Calculated properties

Ti(10-10) [P63/mmc]/Cs2O(0001) [R-3m] interface by r2SCAN+rVV10 => shortest interatomic distance across the interface 3.57 Å, dipole potential step across the interface 2.30 eV
NiGe(101) [Pnma]/CdCl2(0001) [R-3m] interface by r2SCAN+rVV10 => shortest interatomic distance across the interface 3.44 Å, dipole potential step across the interface 0.147 eV
Ta(100) [Im-3m]/MgO(100) [Fm-3m] interface by r2SCAN+rVV10 => shortest interatomic distance across the interface 2.44 Å, dipole potential step across the interface 2.42 eV
Mo(110) [Im-3m]/AlN(11-20) [P63mc] interface by r2SCAN+rVV10 => shortest interatomic distance across the interface 2.10 Å, dipole potential step across the interface 0.863 eV
I4/mmm In(101) on R-3c Ga2O3(0001) by r2SCAN+rVV10 => shortest interatomic distance across the interface 2.38 Å, dipole potential step across the interface -0.300 eV
Bi(01-12) [R-3m]/ZnSb2O6(100) [P42/mnm] interface by r2SCAN+rVV10 => shortest interatomic distance across the interface 2.17 Å, dipole potential step across the interface -2.34 eV
Ti(0001) [P63/mmc]/Ca2SiO4(010) [Pnma] interface by r2SCAN+rVV10 => shortest interatomic distance across the interface 1.99 Å, dipole potential step across the interface 3.27 eV
P63/mcm Sc5Si3(0001) on P-3m1 CaMg2Sb2(0001) by r2SCAN+rVV10 => shortest interatomic distance across the interface 2.71 Å, dipole potential step across the interface -0.329 eV
VN(100) [Fm-3m]/MgO(100) [Fm-3m] interface by r2SCAN+rVV10 => shortest interatomic distance across the interface 2.10 Å, dipole potential step across the interface 1.54 eV
Al(111) [Fm-3m]/GaSb(111)A [F-43m] interface, fit 3 by r2SCAN+rVV10 => shortest interatomic distance across the interface 2.53 Å
Cu(111) [Fm-3m]/GaSb(111)B [F-43m] interface, fit 3 by r2SCAN+rVV10 => shortest interatomic distance across the interface 2.44 Å, dipole potential step across the interface -0.0715 eV
GaP(100) [F-43m]/Cu3NbS4(100) [P-43m] interface, fit 2 by r2SCAN+rVV10 => shortest interatomic distance across the interface 2.22 Å
PdTe2(0001) [P-3m1]/BaSnO3(100) [Pm-3m] interface by r2SCAN+rVV10 => shortest interatomic distance across the interface 2.91 Å, dipole potential step across the interface -0.213 eV
Al(111) [Fm-3m]/Ca3VN3(010) [Cmcm] interface by r2SCAN+rVV10 => shortest interatomic distance across the interface 1.97 Å, dipole potential step across the interface 2.68 eV
Co2Si(100) [Pnma]/CuI(110) [F-43m] interface by r2SCAN+rVV10 => shortest interatomic distance across the interface 2.34 Å, dipole potential step across the interface -0.571 eV
Fm-3m Au(110) on Pm-3m BaZrO3(110), fit 2 by r2SCAN+rVV10 => shortest interatomic distance across the interface 2.11 Å, dipole potential step across the interface 0.751 eV
Cr(100) [Im-3m]/MgO(100) [Fm-3m] interface by r2SCAN+rVV10 => shortest interatomic distance across the interface 2.09 Å, dipole potential step across the interface 2.49 eV
ZrSi2(001) [Cmcm]/Nb2O5(100) [C2/c] interface by r2SCAN+rVV10 => shortest interatomic distance across the interface 1.71 Å, dipole potential step across the interface -0.650 eV
ZrS(001) [P4/nmm]/Ti2O3(0001) [R-3c] interface by r2SCAN+rVV10 => shortest interatomic distance across the interface 2.44 Å
Pnma PtSi(100) on Fm-3m Co2FeAl(111) by r2SCAN+rVV10 => shortest interatomic distance across the interface 2.26 Å
Al(110) [Fm-3m]/La2O3(01-11) [P-3m1] interface by r2SCAN+rVV10 => shortest interatomic distance across the interface 1.81 Å, dipole potential step across the interface 2.03 eV
CuAl2(211) [I4/mcm]/AlPO4(10-10) [P3121] interface, fit 2 by r2SCAN+rVV10 => shortest interatomic distance across the interface 1.77 Å, dipole potential step across the interface -0.125 eV
P6/mmm VB2(10-12) on F-43m GaSb(110) by r2SCAN+rVV10 => shortest interatomic distance across the interface 2.15 Å, dipole potential step across the interface -0.508 eV
La(0001) [P63/mmc]/SrTiO3(100) [Pm-3m] interface by r2SCAN+rVV10 => shortest interatomic distance across the interface 2.28 Å, dipole potential step across the interface 1.90 eV